First-principles data

As measured, Bi2Te2Se (R-3m) has a band gap of 0.3 eV (n-type).
Q: What does rVV10 give for kawazulite (Bi₂Te₂Se) (remark: doubtful: the gap is so narrow that the bands may be crossed or inverted)?
A: The calculated band gap is 0.07 eV.

Q: What does GGA-PBEsol give for monoclinic Sr₂ZnSi₃ (space group Cm, monoclinic) (same cell size and shape as Sr₂ZnAl₃)?
A: The calculated band gap is 0.00 eV.